crystal	case	method	remark	E_vac − E_CBM [eV]
antimony(III) sulfide	ultrathin sheet, keeping the Sb2Se3 lattice	GGA-PBE	-	4.66
Bi4Se3Te3	ultrathin sheet	HSE	doubtful	4.52